Computed values

| compound | system | theory | remark | base-10 logarithm of the per-site net rate in s⁻¹ at 150 °C, assuming no competing reactions | base-10 logarithm of the per-site net rate in s⁻¹ at 250 °C, assuming no competing reactions | base-10 logarithm of the per-site net rate in s⁻¹ at 350 °C, assuming no competing reactions |
|---|---|---|---|---|---|---|
| methylated amorphous SiO2 (a model of SiOCH), with 2.8 Si-CH3 and 1.4 OH per nm² | reaction O-H* + Ru(acac)3 → O-Ru(acac)2* + Hacac (Ru(acac)3 = tris(acetylacetonato)ruthenium) at a full inhibitor layer of (dimethylamino)trimethylsilane (bound by SiMe3(NMe2) + H* → SiC3H9* + C2H7N; 0.7 per nm²), 1.45 nm² cell, gas at 10 Pa | transition-state theory on HSE06-D3(BJ)//r2SCAN+rVV10 | not checked against measurements; an unconfirmed saddle; crowded by its periodic images; one patch of a glass that a learned potential made; the separated products may be too high; the slab may have a lower form; with estimated vibrations | -13.7 | -11.3 | -10.0 |